DFT results

Ca₄SeTe₃ (space group Cmmm) by mBJ (remark: doubtful) -> effective mass of electrons 0.42 m_0
NaAlSnS₄ (space group I4̄) by HISS -> effective mass of electrons 0.43 m_0